{"compound": "low-cristobalite SiO2 (101) facet terminated by single silanols at 4.9/nm²", "system": "C atom (in C12H31MoN4; bonded to 3 H and C; C-C 1.54 Å; one of 3 alike) of the adsorbed product of the step O-H* + Mo(NtBu)2(NMe2)2 → O-Mo(NtBu)(NHtBu)(NMe2)2*, coverage 0.61 per nm²", "method": "r2SCAN ΔSCF on r2SCAN+rVV10 geometries", "remark": "its lab check passed, but had no case like this; the product may have lower forms", "C 1s BE (vs. E_vac of the adsorbate-free surface, one-point calibration to experiment) [eV]": 290.76}